Compound  Case  Functional  Remark  Result
gas-phase dissociative electron attachment e⁻ + BH2(NEt2) → BH2⁻ + NEt2  -  r2SCAN-D4//ωB97X-D3(BJ)  not checked against measurements; a ground state's spin is unsure  0 K thermochemical limit for the reaction 4.76 eV
random bcc Mo0.5Ti0.5 alloy  -  r²SCAN  this method probably overstates the magnetism  mean magnetic moment of Mo 0.00 μB; mean magnetic moment of Ti 0.06 μB
gaseous GaCl2(NMe3)  name: dichloro(trimethylamine)gallium  ωB97M-V//ωB97X-D3(BJ)  -  E(cation, optimized) − E(cation, neutral geometry) -1.30 eV; energy change on structural relaxation of the anion after vertical electron attachment -1.00 eV
gas-phase reaction Co(iPr-fmd)3 → Co(iPr-fmd)2 + iPr-fmd  iPr-fmd: N,N'-diisopropylformamidinato  ωB97M(2)//PBE0-D3(BJ)  not checked against measurements; the functionals disagree widely; far from the other functionals  bond dissociation enthalpy at 298 K 248.2 kJ mol⁻¹
vacancy-compensated antipolar Pbca-Hf₀.₅Zr₀.₅O₂ (12.5 cation% Y, 6.25 cation% Ce, 3.12% of O sites vacant)  zero external stress, random alloy modelled by one Hf₁₃Zr₁₃Y₄Ce₂O₆₂ SQS  r2SCAN+rVV10  -  Bader charge of Y (average) 2.25 e; Bader charge of Hf (average) 2.72 e; Bader charge of Zr (average) 2.68 e; Bader charge of Ce (average) 2.37 e; Bader charge of O (average) -1.35 e
reduced-density amorphous InGaZnO₄ (ρ = 5.24 g cm⁻³)  Ga atom (with a share of the trapped electrons; neighbours O at 1.90, 1.91 and 2.06 Å; nearest metal Zn at 2.50 Å; 1.68 Å from the defect) at an O vacancy (charge 0; the missing O was bonded to 2 Ga and 1 Zn; nearest metals Zn at 1.4 Å, Ga at 1.7 Å, Ga at 2.8 Å, Ga at 3.6 Å and In at 3.7 Å)  r2SCAN ΔSCF  not checked against measurements; a learned potential made the glass  Ga 2p binding energy relative to the average for gallium in the defect-free film -0.35 eV
(111) surface of iridium with 25% of its fcc hollows occupied by oxygen in a 2×2 superstructure  C atom (bonded to 3 H and Al; one of 2 alike) of intact adsorbed AlMe2Cl, 0.98 nm⁻² coverage  PBEsol ΔSCF on r2SCAN+rVV10 geometries  not checked against measurements; at best metastable, as a reacted form is lower  C 1s core-level shift with respect to C bound to 3 H and Al in gaseous dimethylaluminum chloride, after addition of the adsorbate-free surface work function -1.70 eV
the hcp Ru(0001) / 2 atomic planes of hcp Ti(0001) / hcp Ru(0001) junction  listed from the bottom up, matched at 16:13:16 surface cells, strained by up to 1.5%, each crystal's close-packed rows turned from the last one's by 14° then 14°  r²SCAN  this method missed its lab check; an idealized interface; a layer is distorted or partly rebuilt  work of adhesion Wad at the Ti/upper Ru interface 4.99 J/m^2
Si-terminated fluorite CoSi2(111) roughened by 0.5 monolayer of its own atoms on random lattice sites  slab cut with its surface layer 0.77 Å above the adjacent (Co) layer, cell cross section 147 Å², mean of 2 samples  LAK + Boltzmann transport  the same calculation in r2SCAN missed its lab check on pure metals; a lower electronic state was found but not used  diffuse scattering fraction 1 - p (0 for specular scattering) 0.783; thickness-normalised excess resistivity Δρ·d for one surface of a thick film 14.91 μΩ cm nm
clean 2×1-reconstructed Si(001) surface  band of the Si-H stretch of SiH bonded to three Si (one mode per cell) at the reacting site after the step H2O(g) → OH* + H* (at the two atoms of one dimer (bare Si and bare Si)), slab model with a cell area of 2.4 nm²  rev-vdW-DF2  not checked against measurements; the product may have lower forms  integrated IR absorption intensity per cell, polarised along the surface normal 16 km/mol
amorphous HfO2 between TiN(001) electrodes with 5.2 more O per nm²  O atom (bonded to 1 Ti at 1.74 Å and 1 Hf at 2.12 Å with an angle of 151°; 1.7 Å from the defect's centre; 1.9 Å into the amorphous HfO2 from the electrode's outer plane) at a Ti vacancy (in the electrode's outer plane) in a stack  PBEsol ΔSCF on r2SCAN geometries  atoms' shifts narrowly missed their lab check; one small model of the interface; the stack has a lower, rebuilt form; atoms move off their sites; the oxide's binding energies are probably too high  O 1s core-electron binding energy (CEBE) from the Fermi level, with one-line calibration to experiment 529.46 eV
the reaction CH3NH* → CH2NH* + H* on W(110)  -  harmonic transition-state theory on r2SCAN+rVV10//rev-vdW-DF2  the same calculation in rev-vdW-DF2 missed its lab check on barriers  decadic logarithm of the forward rate coefficient in s⁻¹ at 200 °C 7.5; decadic logarithm of the forward rate coefficient in s⁻¹ at 300 °C 8.4; decadic logarithm of the forward rate coefficient in s⁻¹ at 400 °C 9.0; log10 kb (s⁻¹ per site, unit coverages) at 300 °C -0.6
gas-phase reaction RuO4 + Si(OH)(OSiH3)3 → RuO3(OSi(OSiH3)3)(OH)  second reactant: a molecular model of a lone silanol; surface modeled: silica  PBE0-D3(BJ)//ωB97X-D3(BJ)  not checked against measurements; a species has a lower, rearranged form  ΔHr(T = 298 K) 93.4 kJ mol⁻¹
product complex of the gas-phase ligand exchange TaCl5 + Al(N(CH3)2)3 → Ta(N(CH3)2)Cl4 + Al(N(CH3)2)2Cl  multiplicity = 1  ωB97X-D3(BJ)  -  Ta–Cl separation for the bond that undergoes scission in the reaction 4.48 angstrom; Mayer bond order (MBO) of the Ta–Cl bond cleaved during the reaction 0.00; Al–N separation for the bond that undergoes scission in the reaction 1.95 angstrom; Mayer bond order (MBO) of the Al–N bond cleaved during the reaction 0.62; d(Ta–N) for the bond formed by the reaction 2.22 angstrom; Ta-N MBO (bond formed on reaction) 0.66
a-In-Ga-O (cation ratio In:Ga = 1:1)  O atom (neighbours Ga at 1.85 Å (which has 4 O), In at 2.04 Å (4 O), In at 2.14 Å (6 O); H at 2.26 Å; 2.26 Å from the defect) at interstitial H (charge -1; as H on metal; nearest metals Ga at 1.5 Å, In at 1.9 Å, In at 3.1 Å, Ga at 3.2 Å and Ga at 3.2 Å)  HSE06 ΔSCF on r2SCAN geometries  not checked against measurements; a learned potential made the glass; usually not the lowest form at this charge; without the cell's charged background, about 0.2 eV higher per unit of positive charge  O 1s binding energy relative to the average for oxygen in the defect-free film -0.29 eV
attack of aqueous HF on GeH₂(SiH₃)–H (molecular model of SiGe) with Ge–H bond rupture  1 M etchant, +3 explicit H2O, direct reaction, no adduct formed  DLPNO-CCSD(T)/CBS//B3LYP-D4 plus ωB97M-V/SMD solvation  this method missed its lab check  relative Gibbs energy of the pre-reactive complex (25 °C, separated reactants as zero) 30.9 kJ mol⁻¹; activation free energy ΔG‡ for Ge–H scission with Ge–F bond formation and 4 H transfers at 25 °C (referenced to infinitely separated reactants) 167.0 kJ mol⁻¹; Gibbs energy ΔG of the post-reactive complex relative to the reactants at infinite separation (25 °C) 23.7 kJ mol⁻¹